Simulation summary

Within PBEsol, Si(001) + 1 P + 1 H − 3 Si (structure 032217) is found to have an energy change from the start of -2.00 eV.
Within PBEsol, HfO2: monoclinic HfO2 with 3 H added, in charge state +1, structure c3aab3 is found to have an energy change from the start of 0.10 eV.